DFT results

Within LAK ΔSCF on r2SCAN geometries, an O atom (neighbours Zn at 1.94 Å (which has 4 O), In at 2.14 Å (5 O), In at 2.14 Å (5 O), In at 2.34 Å (7 O)) in amorphous InGaZnO4 (defect-free, quenched sample 7) (remark: not checked against measurements; a learned potential made the glass) is found to have a core-level O 1s binding-energy shift (relative to its element's mean in the defect-free film) of -0.26 eV.